Calculated properties

crystal	space group	functional	result
CsYP₂Se₄S₃	C2, #5	r²SCAN+rVV10 shifted to the HSE06 gap	long-wavelength refractive index 2.28; ε_inf 5.21; n(589 nm) 2.43; long-wavelength birefringence 0.099; 589 nm birefringence 0.158; lowest photon energy with direct absorption coefficient α_dir ≥ 1 μm⁻¹ 2.74 eV
K₃NaTe₄	Immm, #71	r²SCAN+rVV10 shifted to the HSE06 gap	long-wavelength refractive index 2.17; ε_inf 4.69; n(589 nm) 2.38; long-wavelength birefringence 0.760; 589 nm birefringence 1.121; lowest photon energy with direct absorption coefficient α_dir ≥ 1 μm⁻¹ 2.84 eV
RbLi₄NbO₅	P1̄, #2	r²SCAN shifted to the HSE06 gap	long-wavelength refractive index 1.84; ε_inf 3.40; n(589 nm) 1.88; long-wavelength birefringence 0.040; 589 nm birefringence 0.046; constringence 37
Pb₃Al₂F₁₂	P2₁/c, #14	r²SCAN shifted to the HSE06 gap	long-wavelength refractive index 1.67; ε_inf 2.78; n(589 nm) 1.69; long-wavelength birefringence 0.011; 589 nm birefringence 0.011; constringence 49
SbPSe3	Pnma	r²SCAN+rVV10 shifted to the HSE06 gap	long-wavelength refractive index 4.30; ε_inf 18.5; n(589 nm) 5.05; long-wavelength birefringence 0.792; 589 nm birefringence 1.210; lowest photon energy with direct absorption coefficient α_dir ≥ 1 μm⁻¹ 1.06 eV
Ca₂LaCuSe₄	Cmcm, #63	r²SCAN+rVV10 shifted to the HSE06 gap	long-wavelength refractive index 2.56; ε_inf 6.57; n(589 nm) 2.80; long-wavelength birefringence 0.115; 589 nm birefringence 0.153; lowest photon energy with direct absorption coefficient α_dir ≥ 1 μm⁻¹ 2.47 eV
FrNiI₃	P6₃/mmc, #194	r²SCAN+U+rVV10 shifted to the HSE06 gap	long-wavelength refractive index 2.09; ε_inf 4.38; n(589 nm) 2.21; long-wavelength birefringence 0.027; 589 nm birefringence 0.031; lowest photon energy with direct absorption coefficient α_dir ≥ 1 μm⁻¹ 2.88 eV
Ba₂BiAlTe₅	Cmc2₁, #36	r²SCAN shifted to the HSE06 gap + spin-orbit coupling	long-wavelength refractive index 3.08; ε_inf 9.50; n(589 nm) 3.56; long-wavelength birefringence 0.164; 589 nm birefringence 0.143; lowest photon energy with direct absorption coefficient α_dir ≥ 1 μm⁻¹ 1.52 eV